{"compound": "Mg5ZnO6", "space_group": "P4/mmm", "system": "neutral antisite zinc on the magnesium sublattice (site 3 of 3), 48-atom simulation cell, with respect to the elemental phases", "method": "MS1", "remark": "doubtful: it includes the strain energy of another functional's geometry", "defect formation energy [eV]": 3.1}
{"compound": "Mg6Sb2N", "space_group": "Fm-3m", "method": "DFT (PBEsol)", "energy of formation [eV/atom]": -0.4}
{"compound": "Ti2SiAs3", "space_group": "P-4m2", "system": "neutral missing silicon atom, calculated in a cell of 24 atoms", "method": "HSE06 hybrid DFT", "density of states within about 0.4 eV of the Fermi level [states/eV per atom]": 0.266}
{"compound": "V3S2", "space_group": "I4/mmm", "method": "r2SCAN+rVV10", "volume [Å³/atom]": 15}
{"compound": "MoNiB2 (001)", "space_group": "Pnma", "system": "13.4-Å-thick slab", "method": "r2SCAN meta-GGA", "work function [eV]": 4.5}
{"compound": "Sc2Pt5Zn", "system": "(100)-cut slab, ~8 Å thick, indexed on the ordered crystal's axes, outermost Pt replaced by Pd", "method": "DFT (PBEsol)", "work function [eV]": 4.0}
{"compound": "TiCo2Al5", "space_group": "I4/mmm", "system": "neutral missing aluminum atom (13-fold site), calculated in a cell of 32 atoms", "method": "r2SCAN meta-GGA", "density of states within about 0.4 eV of the Fermi level [states/eV per atom]": 0.524}
{"compound": "Au3GaSn", "space_group": "P21/m", "system": "(100) surface, 10.9 Å film", "method": "DFT (PBEsol)", "work function [eV]": 4.5}
{"compound": "RbNbCl6 (11-20)", "space_group": "R-3m", "system": "14.4-Å-thick slab", "method": "DFT (PBEsol)", "ionization energy [eV]": 7.3}
{"compound": "ZrWN2", "space_group": "P-6m2", "system": "neutral nitrogen self-interstitial, 32-atom simulation cell, with respect to the elemental phases", "method": "DFT (PBEsol)", "defect formation energy [eV]": -1.2}
{"compound": "Ti2Ni3 (001)", "space_group": "Cmcm", "system": "8.5-Å-thick slab", "method": "r2SCAN+rVV10", "work function [eV]": 4.4}
{"compound": "Ca2LaAg2Ge2 (11-20)", "space_group": "R-3m", "system": "9.1-Å-thick slab", "method": "HSE06 hybrid DFT", "remark": "doubtful: it includes the strain energy of another functional's geometry", "surface energy [J/m2]": 0.9}
{"compound": "YRhInGa4", "space_group": "P4/mmm", "system": "tin on the gallium site, sublattice concentration 1/16", "method": "HSE06 hybrid DFT", "density of states within about 0.4 eV of the Fermi level [states/eV per atom]": 0.257}
{"compound": "MgZr6Bi2", "space_group": "P31m", "system": "neutral Bi vacancy, 27-atom cell, from the pure elements", "method": "TM", "remark": "doubtful: it includes the strain energy of another functional's geometry", "defect formation energy [eV]": 4.0}
{"compound": "Ba3PbV2O8", "space_group": "Amm2", "method": "r2SCAN meta-GGA", "mean distance from Pb to its 9 nearest neighbours [Å]": 2.727}
{"compound": "ordered Ta0.5Nb0.5C", "space_group": "R3m", "method": "r2SCAN+SOC", "computed band gap [eV]": 0.0}
{"compound": "TaB", "space_group": "Cmcm", "system": "niobium on the tantalum site, 25% Nb doping", "method": "rev-vdW-DF2", "density of states within about 0.4 eV of the Fermi level [states/eV per atom]": 0.224}
{"compound": "RuCd2C6N6", "space_group": "P-31m", "system": "selenium on the nitrogen site, sublattice concentration 1/18", "method": "DFT (PBEsol)", "substitution energy [eV]": 3.3}
{"compound": "ScAu3", "space_group": "Pmmn", "method": "PET-OMat-S (machine-learned potential)", "energy of formation [eV/atom]": -0.7}
{"compound": "Y2RuFe3", "space_group": "P63/mmc", "system": "(10-10) surface, 8.7 Å film", "method": "DFT (PBEsol)", "work function [eV]": 3.0}
{"compound": "InSbTe3", "space_group": "Pnma", "system": "sheet, 3 layers", "method": "rVV10", "cleavage energy [J/m2]": 0.4}
{"compound": "Ba3SrNb2O9", "space_group": "P-3m1", "system": "cesium on the barium site (12-fold site), sublattice concentration 1/9", "method": "DSH", "remark": "doubtful: the k-mesh, or the interpolation on it, may be too coarse", "computed gap between filled and empty levels [eV]": 0.464}
{"compound": "YbBr2 (010)", "space_group": "Pbca", "system": "13.5-Å-thick slab", "method": "r2SCAN meta-GGA", "computed band gap [eV]": 0.8}
{"compound": "LaPS", "space_group": "Pnma", "system": "antimony on the phosphorus site, sublattice concentration 1/8", "method": "r2SCAN meta-GGA", "substitution energy [eV]": 0.5}